First-principles data

With revTPSS, we obtain for tetragonal TiNbPb2As2 [#99] an average DOS within approximately ±0.2 eV of the Fermi level of 0.444 states/eV per atom.